compound, space group, case, method, remark, hole mass (harmonic mean over directions) [m_e]
ordered Mo0.75W0.25S2, Imm2, "+1.5% strain along [001], no Poisson relaxation", GFN1-xTB (tight binding), doubtful, 1.238
ordered Ga0.5Al1.5BN3, P3m1, -, PBE, -, 0.785